First-principles data

| compound | system | theory | remark | result |
|---|---|---|---|---|
| elementary step CH₃OH* → CH₃* + OH* on Mo(321) at an Br precoverage of 6.3 nm⁻² | simulation cell of 1.11 nm² in the surface plane | r2SCAN+rVV10//rev-vdW-DF2 | the same calculation in rev-vdW-DF2 missed its lab check on clean surfaces' barriers; a structure isn't fully relaxed; the layer rearranges into a higher form than its reference, and a lower one may exist; a lower path, on which other bonds change too, may exist | energy barrier for the surface reaction from the adsorbed initial state 0.89 eV; reverse barrier height, E_b,rev, from products at infinite separation on the surface 2.53 eV; change in apparent activation energy relative to the clean surface, both measured from the gas phase 0.37 eV |
| reaction MoH2Cp2* → MoH2(Cp)* + (Cp)* on Si-terminated tetragonal MoSi2(112) precovered with 3.6 N(CH3)2 per nm² | simulation cell of 1.65 nm² in the surface plane | optB88-vdW//rev-vdW-DF2 | the same calculation in rev-vdW-DF2 missed its lab check on clean surfaces' barriers; a lower path may have been missed; DFT didn't follow the whole path | energy barrier for the surface reaction from the adsorbed initial state 1.70 eV; transition-state level on the energy profile, with the gas-phase reactant as zero 1.01 eV |
| *SiI₃N(C(CH₃)(NCH₃))(CH₃) → *Me-amd + *SiI₃ on CoSi₂(110) (Co/Si-term.) | Me-amd: N,N'-dimethylacetamidinate | optB88-vdW//rev-vdW-DF2 | the same calculation in rev-vdW-DF2 missed its lab check; a lower, chelated state may have been missed; the saddle is mainly another motion than the bond's breaking; further bonds break past the saddle | energy barrier for the surface reaction from the adsorbed initial state 0.32 eV |
| reaction Ru(C6H6)(chd)* → Ru(C6H6)* + chd* on Ru(0001) precovered with 3.8 NH per nm² | 1.59 nm² cell, chd: 1,3-cyclohexadiene | rev-vdW-DF2 | this method missed its lab check on clean surfaces' barriers; only an estimate, as no saddle converged | energy barrier for the surface reaction from the adsorbed initial state 4.14 eV; transition-state level on the energy profile, with the gas-phase reactant as zero 3.01 eV |
| loss of one H atom from adsorbed CH₂CHCCH to the surface, forming CHCHCCH* and H*, on Al-terminated NiAl(100) | - | rev-vdW-DF2 | this method missed its lab check | energy barrier for the surface reaction from the adsorbed initial state 1.17 eV; transition-state level on the energy profile, with the gas-phase reactant as zero -2.65 eV |
| reaction Hf(CH3O)(MeCp)2(CH3)(NH2)* → Hf(CH3O)(MeCp)2(CH3)(NH)* + H* on Hf/N-terminated HfN(100) | - | r2SCAN+rVV10//rev-vdW-DF2 | the same calculation in rev-vdW-DF2 missed its lab check; DFT didn't follow the whole path | energy barrier for the surface reaction from the adsorbed initial state 1.15 eV |
| the reaction RuCl2(CO)3* → RuCl(CO)3* + Cl* on Ru/Si-terminated CsCl-type RuSi(110) precovered with 6.2 CH3 per nm² | 0.97 nm² cell | RPBE//rev-vdW-DF2 | the surface itself rearranges; the layer rearranges into a higher form than its reference, and a lower one may exist; an adsorbed state may be short-lived; the barrier may be too high, as the path starts above the reactants' lowest state; the saddle has no imaginary mode on a rigid slab; the reactant is unbound in this method, so this means little | energy barrier for the surface reaction from the adsorbed initial state 0.73 eV |
| bond-breaking step CH₃CH₂I* → CH₂CH₂I* + hydrogen adatom on rhodium (111) with a preadsorbed CO density of 9.9 nm⁻² | simulation cell of 1.01 nm² in the surface plane | optB88-vdW//rev-vdW-DF2 | the same calculation in rev-vdW-DF2 missed its lab check on clean surfaces' barriers | energy barrier for the surface reaction from the adsorbed initial state 1.46 eV; reverse barrier height, E_b,rev, from products at infinite separation on the surface 0.51 eV; transition-state level on the energy profile, with the gas-phase reactant as zero 0.53 eV; change in apparent activation energy relative to the clean surface, both measured from the gas phase 1.65 eV |
| CH₃OH(ad) → CH₂OH(ad) + H(ad) on EtCp/Ir(211) (EtCp precoverage 1.6 × 10¹⁴ cm⁻²) | simulation cell of 1.82 nm² in the surface plane | RPBE//rev-vdW-DF2 | the barrier may be too high, as the path starts above the reactants' lowest state | energy barrier for the surface reaction from the adsorbed initial state 0.55 eV; reverse barrier height, E_b,rev, from products at infinite separation on the surface 1.15 eV |
| reaction Cu(dmap)2* → Cu(CH3N(CH3)CH2C(CH3)O)(dmap)* + H* on Al-terminated θ-CuAl2(001) precovered with 16.4 H per nm² | 1.83 nm² cell, dmap: 1-dimethylamino-2-propoxide | r2SCAN+rVV10//rev-vdW-DF2 | the same calculation in rev-vdW-DF2 missed its lab check on clean surfaces' barriers; the surface itself rearranges; a bond is so stretched that an adsorbate may be little more than its pieces; the layer rearranges into a higher form than its reference, and a lower one may exist; an adsorbed state may be short-lived; it may split as it lands; the saddle has no imaginary mode on a rigid slab; may include a further rebuilding of the surface | energy barrier for the surface reaction from the adsorbed initial state 2.05 eV |
| loss of one H atom from adsorbed NiHCl to the surface, forming NiCl* and H*, on Al-terminated Ni₂Al₃(101̄1) | - | rev-vdW-DF2 | this method missed its lab check | energy barrier for the surface reaction from the adsorbed initial state 0.41 eV |
| Ru(CH₃C(CH)C(CH₂)CH₃)* → Ru* + CH₃C(CH)C(CH₂)CH₃* over the Al/Ru-terminated RuAl (110) surface | - | rev-vdW-DF2 | this method missed its lab check | energy barrier for the surface reaction from the adsorbed initial state 0.83 eV |
| reaction CH₃NH₂* → CH₃NH* + H* on Al-terminated D023-ZrAl₃(110) | - | optB88-vdW//rev-vdW-DF2 | the same calculation in rev-vdW-DF2 missed its lab check; a stray imaginary mode, so a lower structure may lie near | energy barrier for the surface reaction from the adsorbed initial state 1.06 eV; transition-state level on the energy profile, with the gas-phase reactant as zero -0.10 eV |
| bond-breaking step CH₃C(C)NCCH₂* → CH₃CC* + CH₂CN* on η2-CuAl(001) (b < c < a) terminated in Al/Cu | - | rev-vdW-DF2 | this method missed its lab check | energy barrier for the surface reaction from the adsorbed initial state 1.38 eV |
| H dissociation step SiH₃N(C(CH₃)(NCH(CH₃)₂))(CH(CH₃)₂)(ad) → SiH₂N(C(CH₃)(NCH(CH₃)₂))(CH(CH₃)₂)(ad) + H(ad) on the Co/Si-terminated CoSi(100) slab | - | optB88-vdW//rev-vdW-DF2 | the same calculation in rev-vdW-DF2 missed its lab check; a lower, chelated state may have been missed; it probably has a faster way to split | energy barrier for the surface reaction from the adsorbed initial state 0.50 eV |
| the reaction SiH2OC(CH3)(CHC(CH3)(O))* → SiHOC(CH3)(CHC(CH3)(O))* + H* on Pt(111) | - | optB88-vdW//rev-vdW-DF2 | the same calculation in rev-vdW-DF2 missed its lab check; the saddle is mainly another motion than the bond's breaking | energy barrier for the surface reaction from the adsorbed initial state 0.14 eV |
| formation of Mo(PF₃)₄* and NH₂* from Mo(NH₂)(PF₃)₄* on the Mo/N-terminated (001) facet of β-phase Mo₂N | - | r2SCAN+rVV10//rev-vdW-DF2 | the same calculation in rev-vdW-DF2 missed its lab check; only an estimate, as no saddle converged | energy barrier for the surface reaction from the adsorbed initial state 0.98 eV |
| fragmentation SiH₃SiH₂(a) → SiH₃(a) + SiH₂(a) on (210)-oriented HfSi with silicon termination (axis convention b < c < a) | - | optB88-vdW//rev-vdW-DF2 | the same calculation in rev-vdW-DF2 missed its lab check; an adsorbate has partly split | energy barrier for the surface reaction from the adsorbed initial state 0.75 eV |